Q: What does r2SCAN give for diffusion of the pair of substitutional Cl and a vacancy on Rh sites along the Σ3 (111)[1-10] symmetric tilt grain boundary in CsCl-type RhAl (remark: not checked against measurements)?
A: The defect segregation energy with respect to bulk RhAl (negative = bound) is -1.49 eV.

Q: What does r2SCAN give for InP (F-43m) with Al on 1.56% of the In sites (3.1×10²⁰ cm⁻³) (periodic array of neutral dopants, at the undoped r2SCAN+rVV10 lattice, no spin-orbit coupling) (remark: not checked against measurements)?
A: The conduction electron group velocity as a fraction of the undoped band's at the filling level for one electron per dopant atom, corrected for folding by the dopant superlattice is 0.99, the spectral weight of the unfolded conduction band at the level corresponding to one electron per dopant is 99 %, the Al character of the conduction band at the Fermi level corresponding to one electron per dopant is 0.5 % and the contribution of the replaced host atom to the conduction band before doping, at the Fermi level for one electron per dopant is 0.9 %.

Task: estimate the r2SCAN+rVV10//rev-vdW-DF2 result for the reaction HF* + O* → OH* + F* on Al/Cu-terminated θ-CuAl2(101) (remark: not checked against measurements).
Answer: energy of reaction with all species adsorbed separately -1.08 eV

Q: What does HSE06 give for Sc,Mo-codoped polar orthorhombic ZrO2 (Pca2₁) with 12.5% Sc and 6.25% Mo on the cation sites (stress-free, one quasi-random Zr26Sc4Mo2O64 cell, single domain, axis 1 the long one and 3 along the polarization as counted from fluorite) (remark: not checked against measurements)?
A: The piezoelectric constant e33 is -1.97 C/m2, the piezoelectric constant e31 is -2.98 C/m2, the piezoelectric constant e32 is -2.10 C/m2, the piezoelectric constant e15 is -0.52 C/m2 and the piezoelectric constant e24 is 0.27 C/m2.

Task: estimate the PBEsol result for 2D SnSiS2 (SnS prototype), top Si+S, bottom Sn+S (in a form that is relaxed from a start with the two planes slid opposite ways, and the metals close together between the chalcogens, on the polar form's lattice) (remark: not checked against measurements; the gap closes away from the polar form, so it's sensitive to the k-mesh).
Answer: ΔE vs. the polar structure -307.82 meV per 4-atom cell

Task: estimate the PBE0-D3(BJ)/SMD//B3LYP-D4 with no outer waters result for the aqueous conversion of [MoO2(C4H4O5)(OH)(H2O)]⁻ (distorted octahedral, singlet, ligand bound by 1 alcohol O and 1 carboxyl O, protonated at carboxyl O) to [MoO2(C4H4O5)(OH)]⁻ (trigonal bipyramidal, singlet, ligand bound by 1 alcohol O and 1 carboxyl O, protonated at carboxyl O) (balanced by liquid water; ligand, in any protonation state: L-malate) (remark: not checked against measurements).
Answer: ΔG° at 25 °C -9.0 kJ/mol

Task: estimate the r2SCAN ΔSCF on r2SCAN+rVV10 geometries result for a surface O atom (bonded to 2 Al, and to Al of the adsorbate; accepting an H bond from O; level with the adsorbate-free surface's top heavy atom) beside the adsorbed product of the step O-AlMe2* + O → O-AlMe(CH2)* + OH (earlier: AlMe3 monomer binds at O-H and loses Me as CH4) on hydroxylated alpha-phase Al2O3 (0001) with 15.3 × 10¹⁴ bridging OH groups per cm² (coverage 0.73 per nm²) (remark: its lab check passed, but had no case like this; the product may have lower forms).
Answer: binding energy E_b of the oxygen 1s level with respect to the vacuum level of the surface without adsorbates (calibrated to one measured line) 534.10 eV, O 1s binding energy shift relative to the substrate peak -0.14 eV, initial-state contribution to the O 1s core-level shift relative to the substrate peak -0.46 eV and screening component of the substrate-referenced oxygen 1s binding-energy shift 0.32 eV

Task: estimate the HSE06 result for the C-vacancy pair (C_B–V_N) in cubic BN (charge +1, spin 1/2, about C3v symmetry, nucleus: B with 4 N at 1.55 to 1.59 Å, 2.54 Å from the atom with the most spin, mean of 6 alike) (remark: in a test radical the isotropic part was over 25% off the all-electron value).
Answer: smallest-magnitude principal value of the ¹¹B hyperfine tensor 0.27 MHz, middle ¹¹B hyperfine tensor eigenvalue (ordered by magnitude) 0.56 MHz, ¹¹B hyperfine tensor eigenvalue of largest magnitude 3.62 MHz and core-polarization contribution to the ¹¹B isotropic hyperfine coupling constant -0.21 MHz